According to r²SCAN, Na2OsO5 (Cc) has a compression modulus of 32 GPa. At the r2SCAN+rVV10 level, Ag8CuCd3Sn4Se12S4 (Cm) shows a compression modulus of 56 GPa. According to r2SCAN+rVV10, AgMg2InSe4 (Cm) has a compression modulus of 47 GPa. At the r²SCAN level, Ga3AlN4 (Pmn2_1) shows a compression modulus of 201 GPa. According to r2SCAN+rVV10, Cu2HgSnSe4 (I-4) has a compression modulus of 63 GPa. At the r²SCAN level, WMn3Ni12 (P4/mmm) shows a compression modulus of 202 GPa. At the r2SCAN+rVV10 level, Ruddlesden-Popper Sr2HfO4 shows a compression modulus of 137 GPa. At the r²SCAN level, Sr3Pd7B2 (R-3m) shows a compression modulus of 99 GPa. At the r²SCAN level, Sr24Hf5SiO36 (P-3) shows a compression modulus of 97 GPa. According to r2SCAN+U, orthorhombic Gd2TiO5 has a compression modulus of 142 GPa. According to r2SCAN+U, CuNbO3 (R3c) has a compression modulus of 171 GPa. According to r²SCAN, Sr2Pt7In12 (P-6) has a compression modulus of 95 GPa.